First-principles data

* cadmium metasilicate [Cm]: DFT (r2SCAN) mean distance from the Cd site to its first shell of neighbours 2.243 Å